Simulation summary

We ran linear response in r2SCAN on Ru2B3 (space group P63/mmc) and found that its electron-phonon coupling constant λ is 0.13.
In experiments on Ru (P63/mmc), the electron–phonon coupling constant is 0.38 (by McMillan's formula). We ran linear response in r2SCAN on hcp ruthenium metal (space group P63/mmc, #194) and found that its electron-phonon coupling constant λ is 0.47.
When spinel CuRh2S4 (space group Fd-3m) is calculated with linear response in r2SCAN, the electron-phonon coupling constant λ is 0.63.
When orthorhombic PrAgAs2 (space group Pnma, #62) is calculated with linear response in r2SCAN, the electron-phonon coupling constant λ is 0.19.
When Mo3B4 (space group Immm) is calculated with linear response in r2SCAN, the electron-phonon coupling constant λ is 0.85.
We ran linear response in r2SCAN on monoclinic Ti5O (space group C2/c, #15) and found that its electron-phonon coupling constant λ is 0.48.
When HfTcB2 (space group Pnma) is calculated with linear response in PBEsol, the electron-phonon coupling constant λ is 0.40.
When tetragonal LaRhPdGe2 (space group P4/nmm, #129) is calculated with linear response in r2SCAN, the electron-phonon coupling constant λ is 0.41.
When tetragonal SrCu4P3 (space group P4/mmm, #123) is calculated with linear response in r2SCAN, the electron-phonon coupling constant λ is 0.32.
We ran linear response in r2SCAN on hexagonal NbSn2 (space group P6222, #180) and found that its electron-phonon coupling constant λ is 0.70.
We ran linear response in r2SCAN on Ni2Zn3Ge (space group Fd-3m) and found that its electron-phonon coupling constant λ is 0.33.
When cubic Sm4RhIn (space group F-43m, #216) is calculated with linear response in r2SCAN, the electron-phonon coupling constant λ is 0.44.
When Zr6CO2 (space group P-31m) is calculated with linear response in r2SCAN, the electron-phonon coupling constant λ is 0.95.
When BaIn5 (space group P6/mmm) is calculated with linear response in r2SCAN, the electron-phonon coupling constant λ is 1.12.
We ran linear response in r2SCAN on trigonal Ti6CO2 (space group P-31m, #162) and found that its electron-phonon coupling constant λ is 0.96.
When hexagonal Ti5Ge3 (space group P63/mcm, #193) is calculated with linear response in PBEsol, the electron-phonon coupling constant λ is 0.24.
We ran linear response in r2SCAN on CuGa3 (space group Immm) and found that its electron-phonon coupling constant λ is 0.62.
When rhombohedral ScZrN2 (space group R-3m, #166) is calculated with linear response in r2SCAN, the electron-phonon coupling constant λ is 0.54.
We ran linear response in PBEsol on rhombohedral ThNbC2 (space group R-3m, #166) and found that its electron-phonon coupling constant λ is 0.61.
We ran linear response in r2SCAN on Sc4RuAl3 (space group P4/mmm) and found that its electron-phonon coupling constant λ is 0.16.
When Heusler Ru2VGa is calculated with linear response in r2SCAN, the electron-phonon coupling constant λ is 0.10.
When monoclinic Sc6GeSe5 (space group C2/m, #12) is calculated with linear response in r2SCAN, the electron-phonon coupling constant λ is 0.37.
We ran linear response in r2SCAN on monoclinic ZnSc6S4 (space group C2/m, #12) (spin-orbit: if heavy) and found that its electron-phonon coupling constant λ is 0.29.
When tetragonal Er2Ni2Cd (space group P4/mbm, #127) is calculated with linear response in r2SCAN, the electron-phonon coupling constant λ is 0.51.